Computed values

r2SCAN molecular dynamics gives the recoil ejection of OH from the surface of hydroxylated monoclinic HfO2(-111), 2.3 terminal and 2.3 bridging OH groups per square nanometre (single trajectory, recoil energy 8.009 eV, whole OH group kicked along the outward surface normal, 2 O–Hf bonds to the surface, group's O atom 1.22 Å below the topmost atom, 1.31 nm² cell, 0 K) a force on the OH group directed back towards the surface at 64.92 fs of 0.35 eV/Å.
r2SCAN molecular dynamics predicts that the recoil ejection of OH from the surface of Si0.5Ge0.5(100)-(2×1) with one H per dimer atom plus 13.1 additional O per nm² (individual trajectory after a 7.268 eV surface-normal kick toward the vacuum on OH as a whole, linked to the slab by 1 O–Si bond, its O located 0.26 Å below the uppermost atom, 1.22 nm² cell at 0 K) has a force on the OH group directed back towards the surface at 6.23 fs of 4.76 eV/Å, a force on the OH group directed back towards the surface at 13.83 fs of 3.59 eV/Å, a force on the OH group directed back towards the surface at 22.8 fs of 1.88 eV/Å, a force on the OH group directed back towards the surface at 34.8 fs of 0.84 eV/Å, a force on the OH group directed back towards the surface at 49.8 fs of 0.31 eV/Å and a force on the OH group directed back towards the surface at 66.3 fs of 0.21 eV/Å.
r2SCAN molecular dynamics gives the recoil ejection of OH from the surface of monoclinic ZrO2(001) hydroxylated with 7.5 bridging OH/nm² (single trajectory, recoil energy 7.275 eV, whole OH group kicked along the outward surface normal, 2 O–Zr bonds to the surface, group's O atom 0.48 Å below the topmost atom, 1.07 nm² cell, 0 K) a force on the OH group directed back towards the surface at 6.06 fs of 2.88 eV/Å, a force on the OH group directed back towards the surface at 12.74 fs of 2.88 eV/Å, a force on the OH group directed back towards the surface at 20.37 fs of 2.15 eV/Å, a force on the OH group directed back towards the surface at 27.59 fs of 1.64 eV/Å, a force on the OH group directed back towards the surface at 38.09 fs of 1.15 eV/Å and a force on the OH group directed back towards the surface at 49.99 fs of 0.72 eV/Å.